alpha-cristobalite SiO₂ (101) surface, single silanol coverage 4.9 /nm², reaction O-SiH2(NEt2)* + H2O → O-SiH2(OH)* + HNEt2 (co-reactant's ligand exchange; following O-H* + SiH2(NEt2)2 → O-SiH2(NEt2)* + HNEt2; the grafted Si is bonded to one O of the surface), surface supercell of 1.63 nm² | RPBE//r2SCAN+rVV10 (remark: r2SCAN+rVV10 missed its lab check on barriers; the saddle covers only part of the step) | transition-state energy relative to the adsorbed state: 0.75 eV | ΔE‡ measured from the infinitely separated reactants: 0.42 eV | reverse barrier height with respect to the products in their adsorbed state: 1.28 eV | overall energy barrier including desorption (largest rise from any state to a later one): 0.75 eV
otherwise clean Ge(001)-2×1, reaction H* + H* → H2(g) (recombinative desorption) at the two atoms of one dimer (Ge-H and Si-H), 2.56 nm² cell | r2SCAN+rVV10 (remark: this method missed its lab check on barriers; a higher saddle may lie on the way; other bonds change too; the surface rearranged as it relaxed) | activation energy barrier (Ea): 2.01 eV | reverse barrier height with respect to the products in their adsorbed state: 0.49 eV
Si(100)-(2×1), with one H on each dimer atom, reaction Mo(C6H6)2 → Mo(C6H6)* + C6H6, 1.18 nm² cell | HSE06-D3(BJ)//r2SCAN+rVV10 (remark: r2SCAN+rVV10 missed its lab check on barriers; a lower path may exist; other bonds change too; the saddle covers only part of the step) | ΔE‡ (from the adsorbed state): 1.84 eV
amorphous Si3N4 with 4.3 NH2 and 4.3 NH per nm², reaction C2H3O2* + H2O → AcOH + OH* at a full inhibitor layer of acetic acid (bound by AcOH + NH2* → C2H3O2* + NH3; 4.3 per nm²), 1.16 nm² cell | optB88-vdW//r2SCAN+rVV10 (remark: r2SCAN+rVV10 missed its lab check on layers' densities and losses; its edge-sharing tetrahedra may be unusually reactive; one patch of a glass that a learned potential made; the saddle covers only part of the step; the slab has a lower form; the top comes before the co-reactant splits) | ΔE‡ (from the adsorbed state): 0.91 eV | transition-state level, with the zero of energy at the separated reactants: 0.28 eV
H-passivated AlN(0001), except at the reaction site, reaction Mg(C5H5)2(g) + NH2* → NH(MgC5H5)* + C5H6(g) (exchange with a surface group; the two bonds swap partners) at a surface Al atom, 0.75 ML H coverage, H on an adjacent Al, 1.00 nm² surface cell | RPBE//r2SCAN+rVV10 (remark: not checked against measurements; the surface rearranged as it relaxed) | energy barrier measured from an intermediate: 1.66 eV | ΔE‡ measured from the infinitely separated reactants: 1.59 eV | reverse reaction barrier measured from an intermediate: 1.46 eV
surface-fluorinated α-Al₂O₃(0001), 15.3 F nm⁻², ligand transfer F* + AlCl(CH3)2 → Cl* + AlF(CH3)2, which hands Cl to a top Al atom (originally bonded to 3 O and 3 F; already with 1 Cl in place of as many F), cell area 1.37 nm² | r2SCAN+rVV10 (remark: this method missed its lab check on barriers; a lower path may exist; a surface atom is also pulled from its site) | ΔE‡ relative to the adsorbed state: 1.39 eV | relative energy of the transition state, with the separated reactants as zero: 0.98 eV | Ea,rev (from an intermediate): 0.59 eV
hydroxylated MgO(111) with a bridging OH surface density of 13.1 per nm², reaction O-H* + HfCl4 → O-HfCl3* + HCl (first ligand exchange), surface supercell of 0.91 nm² | RPBE//r2SCAN+rVV10 (remark: r2SCAN+rVV10 missed its lab check on barriers) | transition-state energy relative to the adsorbed state: 0.45 eV | ΔE‡ measured from the infinitely separated reactants: -0.21 eV | reverse barrier height with respect to the products in their adsorbed state: 0.72 eV
4H-SiC(0001) with bilayer-height steps and H termination away from the reaction site, reaction SiH4(g) → SiH3* + H* (dissociative adsorption) at two neighbouring atoms of a step's edge (bare C and bare C), surface supercell of 2.62 nm² | HSE06-D3(BJ)//r2SCAN+rVV10 (remark: r2SCAN+rVV10 missed its lab check on barriers; a spin crossing wasn't calculated; its electronic state is in doubt) | transition-state energy relative to the adsorbed state: 0.17 eV | ΔE‡ measured from the infinitely separated reactants: -0.14 eV | Ea,rev: 4.07 eV | effective energy barrier (largest climb from any state to any later state on the path): 0.17 eV